DFT results

Crystal, System, Theory, Remark, "Core-level Al 2p binding energy (from the Fermi level, calibrated to one measured line) [eV]"
Ti₃AlC(001)/m-HfO₂(001)/Ti₃AlC(001) stack, Al atom (bonded to 1 O at 1.90 Å and 5 Ti at 2.76 to 3.14 Å; 2.7 Å from the defect's centre; in the electrode's outer plane) at a Ti vacancy (in the electrode's outer plane) in a stack, LAK ΔSCF on r2SCAN geometries, atoms' shifts narrowly missed their lab check; one small model of the interface; atoms move off their sites; the stack's own moments are left out, 72.94
amorphous Al2O3 between Mo(110) electrodes, Al atom (bonded to 4 O at 1.70 to 1.82 Å; 5.2 Å into the amorphous Al2O3 from the electrode's outer plane) in a stack, PBEsol ΔSCF on r2SCAN geometries, "atoms' shifts narrowly missed their lab check; one small model of the interface; the stack has a lower, rebuilt form; the oxide's binding energies are probably too high", 75.01